Simulation summary

R-stacked bilayer WSe2 sliding from the AbA BcB to the AbA CaC configuration, in-plane lattice strained +2% along both axes, site letters run upward, cations lowercase and anions uppercase; rev-vdW-DF2 (remark: not checked against measurements); strained lattice constant a (fixed at the isolated layer's value at this strain) 3.365 angstrom; electrostatic potential step change (top − bottom, in vacuum) 122.2 mV; half the magnitude of the change in 2D out-of-plane polarization on switching 0.541 pC/m; 2D stiffness coefficient C11 of a single layer 107.4 N/m; 2D stiffness coefficient C12 of a single layer 20.1 N/m
4-layer stack of BN in Ab Bc Cb Ac stacking, bottom-up stacking notation, uppercase anions; r2SCAN+rVV10; cell parameter a (kept at the isolated-layer value) 2.498 angstrom
multilayer MoS2 with 6 layers ordered AbA, BcB, CaC, AbA, BcB, CaC from the bottom up, bottom-up stacking notation, uppercase anions; r2SCAN+rVV10; cell parameter a (kept at the isolated-layer value) 3.171 angstrom; Δφ (electrostatic potential in vacuum, above minus below) -279.2 mV; perpendicular 2D polarization P⊥ (positive from bottom to top) -2.472 pC/m
4-layer stack of InSe in AbbA CaaC AbbA BaaB stacking, bottom-up stacking notation, uppercase anions; r2SCAN+rVV10; cell parameter a (kept at the isolated-layer value) 4.005 angstrom